Simulation summary

vanadium monoxide (space group Pmmn), element: V | PBEsol+U+V | mean U by linear response: 5.89 eV | mean V to the ligands by linear response: 0.70 eV | d share of the valence-band top by PBEsol+U+V: 76 %
MnNbO4 (space group I41md), element: Mn | PBEsol+U+V | mean U by linear response: 7.52 eV | mean V to the ligands by linear response: 1.32 eV | d share of the valence-band top by PBEsol+U+V: 28 %
Fe13Zr2O20 (space group I-4), element: Fe | PBEsol+U+V | mean U by linear response: 6.81 eV | mean V to the ligands by linear response: 0.99 eV | d share of the valence-band top by PBEsol+U+V: 24 %
CuHgO2 (space group P21/c), element: Cu | PBEsol+U+V | mean U by linear response: 9.47 eV | mean V to the ligands by linear response: 1.11 eV | d share of the valence-band top by PBEsol+U+V: 10 %